DFT results

Compound, Space group, System, Method, Remark, Result
clean RuAl(110), -, "surface Ru atom (bonded to 6 Al and 4 Ru, and to 2 C of the adsorbate; 0.2 Å above the adsorbate-free surface's top heavy atom; one of 2 alike) beside intact adsorbed hexafluorobutadiene, adsorbed at an areal density of 1.00/nm²", RPBE ΔSCF on r²SCAN+rVV10 geometries, "its lab check passed, but had no case like this; its calibration, in a metal, may not carry over; at best metastable, as a reacted form is lower", Ru 3d5/2 core-electron binding energy (CEBE) from E_F on a scale anchored to one measured line 279.13 eV
"AlN(10-10), with one NH2 on each top Al and one H on each top N", -, "band of the antisymmetric Si-C stretch of CH3 bonded to Si (mixed with the rock of CH3 bonded to Si; one mode per cell) at the reacting site after the step N-H* + SiMe3(NMe2) → N-SiMe3* + HNMe2, 0.9 nm² cell", rev-vdW-DF2, the product may have lower forms, harmonic vibrational frequency 672 1/cm
reaction Ru(cod)(CO)3(g) + 2 HCHO(g) → Ru(s) + 4 C2H2(g) + 5 CO(g) + 4 H2(g), -, "cod: 1,5-cyclooctadiene", CCSD(T) with measured sublimation enthalpies, -, heat of reaction at 298 K (ΔH) 9.98 eV
the sublimation 1/2 In2(C2H7N2)2(Me)4(s) → InC4H13N2(g) (C2H7N2 has SMILES CN(C)[NH-]), -, "molecular crystal, space group P-1, 1 formula unit per primitive cell, hypothetical packing copied from the Ga analogue", rev-vdW-DF2, "this method missed its lab check on differences between like compounds; probably too high, as the crystal has no thermal expansion or disorder; the real compound may be bridged, and far less volatile", entropy of sublimation at 298 K and 1 bar 230 J/(mol K)
InGaZnO4 in the amorphous phase, -, "In atom (bonded to 5 O; 3.85 Å from the defect) at interstitial H (charge +1; as a hydroxyl; nearest metals Zn at 2.5 Å, In at 2.6 Å, Ga at 3.0 Å, In at 3.0 Å and In at 3.2 Å)", HSE06 on r²SCAN geometries, "such values missed their lab check, which had only other elements; a learned potential made the glass; includes a lasting rearrangement of the glass; the sign means little, as η is near 1", C_Q (e²qQ/h) of ¹¹⁵In 203 MHz
fluorinated α-Al2O3 (0001) surface with an F coverage of 15.3 nm⁻², -, "reaction Al* + 3 F* + 2 Zn(C2H5)2(g) → Al vacancy + AlF(C2H5)2(g) + 2 ZnF(C2H5)(g) at a top Al atom (originally bonded to 3 O and 3 F), simulation cell with a 1.37 nm² cross-section parallel to the surface", r²SCAN+rVV10, this method missed its lab check on which materials etch, "overall reaction energy, normalized per atom removed 6.23 eV"
La7Ir3, P63mc, r2SCAN structure, PBEsol + Boltzmann transport with a constant relaxation time, the same calculation in r2SCAN missed its lab check on Hall coefficients for a constant mean free path, "ordinary Hall coefficient R_0 at 295 K in a weak field parallel to a (negative for electron-like carriers) 7.46 ×10⁻¹⁰ m³/C; 295 K low-field ordinary Hall coefficient (B along c, electrons negative, holes positive) 7.07 ×10⁻¹⁰ m³/C; low-field ordinary Hall constant at 295 K, averaged over field directions (positive if hole-like) 7.33 ×10⁻¹⁰ m³/C"
clean Rh(111), -, "Cl atom (bonded to Si; one of 2 alike) of intact adsorbed Si2Cl6, adsorbed at an areal density of 1.01/nm²", r²SCAN on r²SCAN+rVV10 geometries, "at best metastable, as a reacted form is lower; a charge-transfer final state, so the main line may lie higher", "net Bader charge of the core-ionized chlorine atom, core-hole charge included -0.07 e; gain in QTAIM electron population of the adsorbate due to the core hole (exaggerates the charge transfer) 0.81"